Calculated properties

Within r2SCAN+rVV10//rev-vdW-DF2, Mo((CH3)3CN)2(N(CH3)2)2 adsorbed on Mo(321) precovered with 5.4 Al per nm² (1.67 nm² cell) (remark: the same calculation in rev-vdW-DF2 missed its lab check on clean surfaces) is found to have a binding energy to the surface (negative if bound) of -3.42 eV.
Within rev-vdW-DF2//r2SCAN+rVV10, H2O/AlN(10-10) with Al–F capping on every top Al and N–H capping on every top N (coverage 1.08 per nm², intact) (remark: not checked against measurements) is found to have a ΔE_ads (negative means binding) of -0.60 eV.
Within HSE06-D3//r2SCAN+rVV10, NH2 adsorbed on amorphous Al2O3 with 7.2 F per nm² (coverage 0.90 per nm², intact) (remark: not checked against measurements; one small patch, and a learned potential made the glass; the surface is metastable, as it has a lower form) is found to have a ΔE_ads (negative means binding) of -1.42 eV.
HexSH adsorbed on amorphous SiO2 with 4.1 F per nm² (coverage 0.69 per nm², intact) was studied in RPBE-D3//r2SCAN+rVV10 (remark: not checked against measurements; one small patch, and a learned potential made the glass; the surface is metastable, as it has a lower form), where its ΔE_ads (negative means binding) equals -0.60 eV.
Within RPBE//rev-vdW-DF2, Ru(dmbd)(CO)3 adsorbed on Ru(10-15) (dmbd: 2,3-dimethylbutadiene) (remark: the same calculation in rev-vdW-DF2 missed its lab check) is found to have a binding energy to the surface (negative if bound) of -1.39 eV and a ΔEf [Ru(s), CH4(g), H2O(g), H2(g) reference] of 10.80 eV.
AlMe2(OiPr) adsorbed on Si(100)-(2×1), with one F on each dimer atom (coverage 0.85 per nm², intact) was studied in RPBE-D3//r2SCAN+rVV10 (remark: not checked against measurements; counts from the monomer, though the vapour can be largely dimers; at best metastable, as a reacted form is lower in r2SCAN+rVV10), where its ΔE_ads (negative means binding) equals -0.78 eV.
SiCl3F adsorbed on the (10-12) facet of TaSi2 with Si as the terminating layer was studied in r2SCAN+rVV10//rev-vdW-DF2 (remark: the same calculation in rev-vdW-DF2 missed its lab check), where its binding energy to the surface (negative if bound) equals -0.41 eV and its ΔE_form (ref. HF(g), SiH4(g), HCl(g), H2(g)) equals -4.27 eV.
SiH3(NiPr2) adsorbed on β-Si3N4(0001) carrying 6.0 F atoms and 6.0 NH groups per square nanometre (coverage 0.67 per nm², intact) was studied in ωB97M-V//r2SCAN+rVV10 (remark: not checked against measurements), where its ΔE_ads (negative means binding) equals -0.63 eV.
HN(CH3)2 on N/Ti-terminated TiN(100) was studied in RPBE//rev-vdW-DF2 (remark: the same calculation in rev-vdW-DF2 missed its lab check), where its binding energy to the surface (negative if bound) equals -0.19 eV and its E_f [CH4(g)/NH3(g)/H2(g) reference] equals 2.00 eV.
Within r2SCAN+rVV10//rev-vdW-DF2, Al(C2H5)3_ad on the NiAl(110) facet terminated by both Al and Ni and already bearing C2H5 at a surface density of 5.3 nm⁻² (0.94 nm² cell) (remark: the same calculation in rev-vdW-DF2 missed its lab check on clean surfaces; the layer rearranges into a lower form than its reference; an adsorbed state may be short-lived) is found to have a binding energy to the surface (negative if bound) of -0.69 eV.
Within ωB97M-V//r2SCAN+rVV10, adsorbed BH3 on the Si0.5Ge0.5(100)-2×1 surface with singly H-terminated dimers (one H per dimer atom) (coverage 0.82 per nm², intact) (remark: not checked against measurements; one random arrangement of the alloy; counts from the monomer, though the vapour can be largely dimers) is found to have a ΔE_ads (negative means binding) of -0.71 eV.
Within vdW-DF2, TaBr5 adsorbed on bare Cu(111) (coverage 1.14 per nm², intact) (remark: the same calculation in r2SCAN+rVV10 missed its lab check) is found to have a ΔE_ads (negative means binding) of -0.64 eV.
adsorbed SiF4 on bare W(110) (coverage 0.88 per nm², intact) was studied in vdW-DF2 (remark: the same calculation in r2SCAN+rVV10 missed its lab check; partly dissociated, with a bond stretched by over 18%; at best metastable, as a reacted form is lower in r2SCAN+rVV10), where its ΔE_ads (negative means binding) equals -0.31 eV.
NH3 adsorbed on Ru/Si-terminated CsCl-type RuSi(110) was studied in optB88-vdW//rev-vdW-DF2 (remark: the same calculation in rev-vdW-DF2 missed its lab check), where its binding energy to the surface (negative if bound) equals -0.96 eV.
NH3 adsorbed on a bare amorphous HfO2 slab (coverage 0.84 per nm², intact) was studied in r2SCAN+rVV10 (remark: not checked against measurements; one small patch, and a learned potential made the glass), where its ΔE_ads (negative means binding) equals -1.87 eV.
Within r2SCAN+rVV10, XeF2 adsorbed on Ge(100)-(2×1), with one H on each dimer atom (coverage 0.78 per nm², intact) (remark: not checked against measurements; at best metastable, as a reacted form is lower in r2SCAN+rVV10) is found to have a ΔE_ads (negative means binding) of -0.28 eV.
Al(C2H5)2I adsorbed on Al-terminated Al3Ti(110) was studied in r2SCAN+rVV10//rev-vdW-DF2 (remark: the same calculation in rev-vdW-DF2 missed its lab check; some starts fell apart, so it may be short-lived), where its binding energy to the surface (negative if bound) equals -1.44 eV and its ΔEf [Al(s), CH4(g), HI(g), H2(g) reference] equals 0.66 eV.
SiH3F adsorbed on the Si-terminated (10-11) surface of hexagonal MoSi2 was studied in rev-vdW-DF2 (remark: this method missed its lab check), where its binding energy to the surface (negative if bound) equals -0.26 eV and its E_f [HF(g)/SiH4(g)/H2(g) reference] equals -1.37 eV.
Within RPBE-D3//r2SCAN+rVV10, MeSO3H adsorbed on amorphous Si2N2O with 1.7 NH2, 3.4 OH and 3.4 NH per nm² (coverage 0.85 per nm², intact) (remark: not checked against measurements; one small patch, and a learned potential made the glass; the surface is metastable, as it has a lower form; at best metastable, as a reacted form is lower in r2SCAN+rVV10) is found to have a ΔE_ads (negative means binding) of -0.99 eV.
N adatom on clean MgO(100) (coverage 0.71 per nm²) was studied in RPBE-D3//r2SCAN+rVV10 (remark: not checked against measurements), where its ΔE_ads (negative means binding) equals -1.02 eV and its Ead referenced to 0.5 N2 equals 4.03 eV.
Within HSE06-D3//r2SCAN+rVV10, H2O/GaN(10-10) with Ga–F capping on every top Ga and N–H capping on every top N (coverage 1.01 per nm², intact) (remark: not checked against measurements) is found to have a ΔE_ads (negative means binding) of -0.68 eV.
Ti(NMe2)4 adsorbed on bare β-Ga2O3(010) (coverage 0.73 per nm², intact) was studied in ωB97M-V//r2SCAN+rVV10 (remark: not checked against measurements; partly dissociated, with a bond stretched by over 18%; the surface is metastable, as it has a lower form; a bond of the surface opens), where its ΔE_ads (negative means binding) equals -5.08 eV.
Within HSE06-D3//r2SCAN+rVV10, clean InP(110) with adsorbed BCl3 (coverage 0.68 per nm², intact) (remark: the same calculation in r2SCAN+rVV10 missed its lab check) is found to have a ΔE_ads (negative means binding) of -1.63 eV.
Within RPBE//rev-vdW-DF2, SiF2I2 on Ni/Si-terminated NiSi(111) (remark: the same calculation in rev-vdW-DF2 missed its lab check) is found to have a binding energy to the surface (negative if bound) of 0.24 eV and a ΔE_form (ref. HF(g), SiH4(g), HI(g), H2(g)) of -3.13 eV.